Simulation summary

Crystal, System, Theory, Remark, Result
substitutional nitrogen impurity (N_O) in amorphous In-Ga-Zn-O of composition In:Ga:Zn = 2:2:1, "O site originally coordinated by three In atoms at 2.05, 2.07 and 2.14 Å", HSE, "a learned potential made the glass; not checked against measurements, and a related check on crystals missed; the RPA puts such levels lower in energy; one site in one model", (+/-) defect level below the bottom of the conduction band 0.65 eV
an interstitial N2 molecule in amorphous Ga-Zn oxide (Ga:Zn = 5:1), "charge 0, as an N2 molecule, with N bonded to no metal, and N bonded to no metal", r²SCAN, a learned potential made the glass, bond length d(N-N) 1.093 Å; highest harmonic wavenumber of the defect with the host atoms frozen 2398 cm^-1; average net Bader charge on that N -0.03 e